* non-crystalline SiO2 with 4.1 surface OH groups per square nanometer, reaction O-[C3H9Si]* + Hf(NEtMe)4 → O-Hf(NEtMe)3* + [C3H9Si]NEtMe (Hf(NEtMe)4 = tetrakis(ethylmethylamido)hafnium) at a full inhibitor layer of (dimethylamino)trimethylsilane (bound by SiMe3(NMe2) + H* → SiC3H9* + C2H7N; 2.8 per nm²), less one molecule per cell,, 1.45 nm² supercell: ωB97M-V//r2SCAN+rVV10 (remark: not checked against measurements; one patch of a glass that a learned potential made; other bonds change too; the slab has a lower form) reaction energy including product desorption, relative to the separated reactants -2.29 eV
* hydroxylated monoclinic HfO2(-111), with 2.3 terminal OH and 2.3 bridging OH per nm², surface Hf atom (bonded to 6 O, and to Cl of the adsorbate; 1.9 Å below the adsorbate-free surface's top heavy atom; one of 2 alike) beside intact adsorbed TiCl4, coverage 0.76 per nm²: r2SCAN on r2SCAN+rVV10 geometries (remark: a bond of the surface opens) initial-state Bader charge of Hf (no core hole) 2.63 e, Q_Bader of Hf (final state, incl. core-hole charge) 2.77 e, initial-state Hf 4f7/2 CLS range over like atoms (max − min) 0.24 eV
* amorphous In-Ga-Zn-O (In:Ga:Zn = 3:1:2), O atom (bonded to 2 In and 1 Ga; 3.05 Å from the defect) at an O vacancy (charge +2; the missing O was bonded to 2 In and 2 Zn; nearest metals Zn at 2.1 Å, In at 2.4 Å, In at 2.5 Å, Zn at 2.5 Å and In at 3.2 Å): r2SCAN meta-GGA (remark: not checked against measurements; a learned potential made the glass; without the cell's charged background, about 0.2 eV higher per unit of positive charge; with the core hole its sign may differ) initial-state O 1s core-level shift (CLS) from the mean O binding energy in the defect-free film -0.27 eV, O 1s binding energy shift without final-state effects, relative to the same atom in the absence of the defect -0.25 eV
* clean (0001) facet of Ru, reaction Hf(NMe2)4 → C8H23HfN4* + H* (by C-H scission; Hf(NMe2)4 = tetrakis(dimethylamido)hafnium) at a full inhibitor layer of 3-hexyne (bound by hexyne → C6H9* + ½ H2; 3.2 per nm²), less one molecule per cell,, 1.57 nm² supercell, gas pressure 10 Pa: transition-state theory on rev-vdW-DF2//r2SCAN+rVV10 (remark: not checked against measurements; assumes that the H is carried off; with estimated vibrations) log10 of the net turnover frequency in s⁻¹ at 150 °C, neglecting competing reactions -10.7, log10 of the net turnover frequency in s⁻¹ at 250 °C, neglecting competing reactions -10.0, log10 of the net turnover frequency in s⁻¹ at 350 °C, neglecting competing reactions -9.4
* isolated TiO2(101) slab of 4 cation layers cleaved from bulk anatase (I41/amd), 2 by 1 cell, each surface having taken up 2 HF for every 39 Å²: LDA on r2SCAN+rVV10 geometries (remark: not checked against measurements; sensitive to the arrangement of H) abs. face-to-face vacuum-level offset 0.00 eV
* clean (110) facet of W, full inhibitor layer of 1-octanethiol (bound by OctSH → C8H17S* + ½ H2), inhibitor coverage 6.1 nm⁻² (molecules), 1.48 nm² cell: r2SCAN+rVV10 (remark: this method missed its lab check on layers' densities and losses) layer-averaged reaction energy per molecule -2.95 eV, reaction energy for re-adsorption of the most weakly bound molecule -3.21 eV
* wurtzite-type Ga0.75Sc0.25N with boron substituted on 4.17% of the cation sites, stress-free, Ga34Sc12B2N48 SQS supercell, one configuration: GGA-PBEsol (remark: not checked against measurements) piezoelectrically stiffened longitudinal sound velocity along the c axis 7.19 km/s
* Al-terminated Os2Al3-type Ru2Al3(001) with a flat, clean surface, cut with its top layer 1.51 Å above the next (Ru) layer, primitive surface cell: PBEsol + Boltzmann transport (remark: the same calculation in r2SCAN missed its lab check on pure metals) diffuse scattering fraction 1 - p (0 for specular scattering) 0.004, excess resistivity × film thickness per surface, thick-film limit 0.06 μΩ cm nm, surface diffuseness 1 − p of the unrelaxed structure (0 = fully specular) 0.003, slope of film resistivity versus inverse thickness per surface, thick-film limit, if surface scattering were fully diffuse 16.84 μΩ cm nm
* diamond cubic Si (Fd-3m), N on Si's site next to Pt on Si's site, charge 0, spin 1/2, about C1 symmetry, nucleus: Si with 4 Si at 2.35 to 2.36 Å, 5.98 Å from the atom with the most spin: HSE06 hybrid DFT (remark: this charge is never the stable one; the isotropic part lacks core polarization) eigenvalue of A(²⁹Si) closest to zero -23.9 MHz, median-magnitude eigenvalue of A(²⁹Si) -24.5 MHz, largest-magnitude principal value of the ²⁹Si hyperfine tensor -36.0 MHz
* interstitial F in amorphous In-Ga-Zn oxide (In:Ga:Zn = 1:3:6), at a site where it rests at charge -1 as a fluoride ion, with F bonded to Zn at 2.11 Å, In at 2.15 Å, Zn at 2.35 Å, Fermi level at the conduction band minimum, against ½F2: r2SCAN meta-GGA (remark: a learned potential made the glass; not checked against measurements; one site in one model) E_form, charge state -1 -3.72 eV
* amorphous InGaZnO4 quenched at 270 K/ps, Zn atom (neighbours O at 1.95, 1.96 and 2.07 Å; nearest metal Ga at 2.96 Å; 2.04 Å from the defect) with the most spin in its sphere at an O vacancy (charge +1; the missing O was bonded to 1 In and 2 Zn; nearest metals Zn at 1.9 Å, Zn at 2.0 Å, In at 2.7 Å, Ga at 3.6 Å and Zn at 3.6 Å): r2SCAN meta-GGA (remark: not checked against measurements; a learned potential made the glass; the isotropic part lacks core polarization; this form is never the stable one in HSE06) Fermi contact term a_iso for ⁶⁷Zn 292 MHz, ⁶⁷Zn hyperfine tensor eigenvalue closest to zero 283 MHz, intermediate-magnitude principal component of the zinc-67 hyperfine interaction 285 MHz, ⁶⁷Zn hyperfine principal value (largest in magnitude) 308 MHz
* adsorbed Cu monomer on a pseudomorphic Nb double layer on Mo(110): RPBE (remark: not checked against measurements; the added element's arrangement is assumed) hopping diffusion barrier E_hop along the lowest-barrier direction 0.214 eV
* Ge dangling bond (backed by three O) with added F near the interface of nitrided GeO2 on Ge(001), at a depth of 5.1 Å in amorphous GeO2 from interface 1: HSE06 hybrid DFT (remark: one site in one model; the defect moves or rebonds away from this site; the site was built around H, so may be tight; a lower structure may be missing; not checked against measurements) binding energy relative to an isolated F atom with the Fermi level at the Ge valence band maximum (positive = bound) 4.89 eV, binding energy relative to an isolated F atom with the Fermi level at Ge midgap (positive = bound) 5.22 eV
* O-deficient, Sr-doped monoclinic ZrO2 (P21/c), 9.38% of cation sites holding Sr and 4.69% of O sites empty for charge neutrality, stress-free, Zr29Sr3O61 SQS supercell, one configuration: r2SCAN+rVV10 mean Born effective charge on Sr atoms 2.59 e, mean Born effective charge on Zr atoms 5.22 e, mean Born effective charge on O atoms -2.61 e
* electron-attachment-induced fragmentation of gaseous Mo(PF3) into PF3⁻ and a neutral molybdenum atom: PBE0-D3(BJ)//ωB97X-D3(BJ) (remark: not checked against measurements; a ground state's spin is unsure) thermodynamic energy threshold E_thr at 0 K 0.38 eV
* 4H-CSi, Mg in an interstitial position, 4H polytype, +2 charge state, defect concentration 1×10²⁰ cm⁻³, free-carrier scattering neglected, directionally averaged: r2SCAN + T-matrix and Boltzmann transport (remark: this method missed its lab check on dopants that give free carriers; the defect's scattering is probably a little low) lattice thermal conductivity κ_L at room temperature with the defect modeled as a massless force-constant perturbation 302 W/(m·K)